First-principles data

rock salt-type Al0.75Sc0.25N:Y (2.08% of cations), no applied stress, one SQS realization with cell contents Al35Sc12YN48; LDA (remark: the same calculation in r2SCAN+rVV10 missed its lab check); energy relative to the wurtzite phase 67.3 meV per formula unit
Cl⁻ + SiClBr2⁺ ion-pair channel of gas-phase SiCl2Br2 under electron impact; B2GP-PLYP-D3(BJ)//ωB97X-D3(BJ) (remark: not checked against measurements); thermochemical threshold Eth(0 K) 8.61 eV